When the AuLiP2(010) surface in #12 (14.5 Å film) is calculated with r2SCAN, the computed band gap is 0.0 eV.
When Al2Se2S3 in #12 is calculated with r2SCAN+D3(BJ), the hole mass (harmonic mean over directions) is 0.423 m_e, the shear modulus (Hill average) is 15.91 GPa, the Young's modulus (Hill average) is 39.19 GPa and the Poisson's ratio (Hill average) is 0.232.
When a sheet of LaH2I in R-3m (2 layers) is calculated with rVV10, the ionization potential is 6.2 eV.
We ran AM05 on MgHfBi in I4/mmm (remark: doubtful: it includes the strain energy of another functional's geometry) and found that its energy of formation is -0.2 eV per atom.
When Ge on the Mo site in 3R-molybdenum(IV) sulfide (1 in 16) is calculated with MS1 (remark: doubtful: it includes the strain energy of another functional's geometry), the substitution energy is 5.1 eV.
When the Hg2Cd3SeTe4(100) surface in #44 (4.6 Å film) is calculated with vdW-DF3-opt2, the electron affinity is 4.1 eV.
We ran r2SCAN on the (110) surface of NbV4W5 in P4/mmm (8.7 Å film) and found that its work function is 4.8 eV.
When the Mo3V2Ta3(010) surface in #71 (4.5 Å film) is calculated with r2SCAN+SOC (remark: doubtful: it includes the strain energy of another functional's geometry), the surface energy is 2.8 J/m².